Calculated properties

Compound, Space group, Case, Method, Remark, Result
rhombohedral LaAlO3, R-3c, "Bi on Al's site, charge +2", DFT (r2SCAN), "such values missed their lab check, which had only other elements", "initial-state La 3d binding-energy shift from the perfect crystal (mean over 6 atoms 3.4 Å from the defect's centre, the lower in value of 2 sorts there) 0.24 eV; initial-state La 3d binding-energy shift from the perfect crystal (mean over 2 atoms 3.4 Å from the defect's centre, the higher in value of 2 sorts there) 0.32 eV; initial-state Al 2p binding-energy shift from the perfect crystal (mean over 2 atoms 3.9 Å from the defect's centre) 0.25 eV"
hexagonal La₂O₃, -, "Al_La–Hf_La complex, q = -1", DFT (r2SCAN), "such values missed their lab check, which had only other elements", initial-state La 3d binding-energy shift from the perfect crystal (mean over 2 atoms 3.3 Å from the defect's centre) -0.06 eV; initial-state La 3d binding-energy shift from the perfect crystal (mean over 2 atoms 3.4 Å from the defect's centre) 0.03 eV; initial-state La 3d binding-energy shift from the perfect crystal (one atom 4.3 Å from the defect's centre) -0.23 eV; initial-state La 3d binding-energy shift from the perfect crystal (one atom 4.7 Å from the defect's centre) 0.13 eV